Task: estimate the HSE06 result for the O interstitial near the interfaces of a HfO2/SiO2/Si(110) gate stack (0.7 Å into the amorphous SiO2 from interface 3, the second interface of SiO2 with HfO2, bonded to 1 Hf + 1 O at charge 0, bonded to 3 Hf at charge -2) (remark: one site in one model; one charge is only metastable; a lower state of another sort isn't counted; the defect moves or rebonds away from this site; its depth differs with its charge; this method missed its lab check).
Answer: ε(0/-2) − E_VBM, Si -1.28 eV, E_C − E_t (0/-2, Si) 2.41 eV, thermodynamic transition level ε(0/-2) relative to the valence band maximum of amorphous HfO2 1.30 eV, conduction band minimum of amorphous HfO2 minus the (0/-2) charge transition level 4.25 eV, thermodynamic transition level ε(0/-2) relative to the valence band maximum of amorphous SiO2 2.00 eV and conduction band minimum of amorphous SiO2 minus the (0/-2) charge transition level 5.47 eV

Q: What does r2SCAN give for a Si vacancy near the Si4O5N2/Si(001) interface (1.8 Å into Si from interface 2, 4-fold Si-coordinated site) (remark: one site in one model; one charge is only metastable; includes a wider rearrangement of the stack; not converged with the cell's size; the same calculation in HSE06 missed its lab check)?
A: The ε(+2/+1) − E_VBM, Si is -0.42 eV, the ε(+1/0) − E_VBM, Si is -0.21 eV and the ε(-1/-2) − E_VBM, Si is 1.00 eV.

Task: estimate the HSE06 result for In on Si's site near the interface of SiO2 on Si(001) (3.6 Å from interface 1 on the Si side) (remark: one site in one model; one charge is only metastable; this method missed its lab check).
Answer: ε(+1/0) − E_VBM, Si -0.10 eV

Q: What does HISS give for the oxygen vacancy with added nitrogen near the interface between HfO2 and (001) silicon (0.3 Å into the amorphous HfO2 from interface 1, the upper (001) face of Si against HfO2) (remark: one site in one model; includes a wider rearrangement of the stack; the same calculation in HSE06 missed its lab check)?
A: The ε(+1/-1) − E_VBM, Si is 0.83 eV.

Task: estimate the HISS result for interstitial H near the Si3N4/Si(111) interface (distance to interface 1 = 3.3 Å, in a-Si3N4, CN(N) = 1 at q = +1, CN(Si) = 1 at q = -1) (remark: one site in one model; the same calculation in HSE06 missed its lab check).
Answer: ε(+1/-1) − E_VBM, Si 1.40 eV